CsScSe2 (space group R-3m)
functional: r2SCAN+rVV10
mass density: 4.85 g/cm3
E_hull (compound itself excluded from the hull): -28 meV atom⁻¹
cohesive energy: 4.46 eV/atom

Al1 O1 Ti2 (space group P6₃/mmc)
functional: DFT-r2SCAN
average volume per atom: 12.8 Å³/atom